First-principles data

Compound & Space group & System & Functional & Remark & Volume [Å³/atom] \\
\hline
Al₈Ti & I4/mmm, tetragonal & - & HISS+SOC & - & 16.0 \\
Cl₈F₃HLa₄ & Imm2, orthorhombic & pressurized to 0.5 GPa & r2SCAN+D3(BJ) & - & 23.3 \\
AlCl₆Ni & C2/m, monoclinic & biaxially strained by +1.5% in the (100) plane & r2SCAN+rVV10 & - & 21.7 \\
Al₂BaO₆Zr & R3̄, rhombohedral & - & DFT (PBEsol) & - & 14.3 \\
TaMoRh2 & P4/mmm & at 2.5 GPa & DFT (PBEsol) & - & 14.7 \\
HfMg₄O₈Si & P3m1, trigonal & - & DFT (PBEsol) & - & 11.4 \\
Bi₂Hf₆Ni & P6̄2m, hexagonal & - & r2SCAN+rVV10 & - & 21.1 \\
C₁₈H₄I₄N₄S₄ & P1̄, triclinic & pressurized to 2 GPa & rVV10 & doubtful: the cell isn't fully relaxed & 14.2 \\
Cd3Be2Se4Te & R3m & - & hybrid DFT (HSE06) & - & 25.2 \\
AgCuO₃Sb & Pc, monoclinic & pressurized to 2.5 GPa & PET-OMat-S+D3(BJ) (machine-learned potential) & - & 12.8 \\
Co₃IrRu₃ & R3m, rhombohedral & - & DFT (r2SCAN) & doubtful & 12.8 \\
GeSe₄Sn₃ & R3m, rhombohedral & ε_[0001] = +0.5%, uniaxial & DFT (LDA) & - & 25.2 \\
Au₅W & P6̄2m, hexagonal & biaxially strained by +2.4% in the (0001) plane & DFT (LDA) & - & 16.7 \\
Co₃Zn₄ & R3̄m, rhombohedral & - & r2SCAN+rVV10 & doubtful: the cells may differ in a second way, such as a distortion that only some of them made, so their differences needn't come from the stated change & 12.3 \\
BrGa₂I & C2/m, monoclinic & - & PET-MAD-S 1.6+D3(BJ) (machine-learned potential) & - & 34.0 \\
Co₅Ta₂W & Pmmm, orthorhombic & pressurized to 12 GPa & DFT (r2SCAN) & - & 12.0 \\